LaNi2AsN (space group Cmcm)
functional: r2SCAN
average interband dielectric loss factor ε″ over the 800–2500 nm band: 27

LaCuGa2Si (space group Imm2)
functional: r2SCAN
average interband dielectric loss factor ε″ over the 800–2500 nm band: 40

La2NbIr3Ge4 (space group P-4m2)
functional: r2SCAN
average interband dielectric loss factor ε″ over the 800–2500 nm band: 31

Y2ScPtGa3Ge2 (space group Amm2)
functional: r2SCAN
average interband dielectric loss factor ε″ over the 800–2500 nm band: 23

BaPtSn (space group C2/m)
functional: r2SCAN
average interband dielectric loss factor ε″ over the 800–2500 nm band: 24

TaPd6Cu (space group P4/mmm)
functional: r2SCAN
average interband dielectric loss factor ε″ over the 800–2500 nm band: 24

NbNi2Ir (space group Cmcm)
functional: r2SCAN
average interband dielectric loss factor ε″ over the 800–2500 nm band: 46

Mg2Rh3Ir3B4 (space group Pm)
functional: r2SCAN
average interband dielectric loss factor ε″ over the 800–2500 nm band: 18

ordered SrMg1.5Zn0.5Sn2 (space group P-4m2)
functional: r2SCAN
average interband dielectric loss factor ε″ over the 800–2500 nm band: 10

Y2Pd3GaGe4 (space group P-4m2)
functional: r2SCAN
average interband dielectric loss factor ε″ over the 800–2500 nm band: 31

Pd2Ag5Au4 (space group P2/m)
functional: r2SCAN
average interband dielectric loss factor ε″ over the 800–2500 nm band: 30

Rb2Au3Tl (space group Pmma)
functional: r2SCAN
average interband dielectric loss factor ε″ over the 800–2500 nm band: 20

Mg2Rh4GaSi (space group P4/mmm)
functional: r2SCAN
average interband dielectric loss factor ε″ over the 800–2500 nm band: 20

CoRhPd2As2 (space group P-4m2)
functional: r2SCAN
average interband dielectric loss factor ε″ over the 800–2500 nm band: 31

TiFe2B4 (space group Immm)
functional: r2SCAN
average interband dielectric loss factor ε″ over the 800–2500 nm band: 35

La8IrPt3Te4 (space group R-3m)
functional: r2SCAN+rVV10
average interband dielectric loss factor ε″ over the 800–2500 nm band: 15